Simulation summary

- In₄GaBAs₆ (C222, No. 21): PET-OMat-S (machine-learned potential) lowest optical phonon at the zone centre (negative if imaginary) 48.39 cm⁻¹, mean lattice thermal conductivity at 300 K 7.539 W/(m K), mean lattice thermal conductivity at 300 K with a single isotope of each element 7.563 W/(m K)